First-principles data

When the ligand transfer O* + SOCl2 → O-SOCl* + Cl*, which hands Cl to a top Ti atom (originally bonded to 5 O) on clean (101) surface of anatase TiO2 (1.55 nm² cell) is calculated with r2SCAN+rVV10, the chlorine-titanium distance in the transition-state geometry, for the bond that forms is 2.51 angstrom, the sulfur-oxygen distance in the transition-state geometry, for the bond that forms is 2.09 angstrom, the S-Cl separation at the saddle point (bond broken in the reaction) is 2.60 angstrom and the lower bound on the imaginary-mode wavenumber of the transition state is 190 cm⁻¹.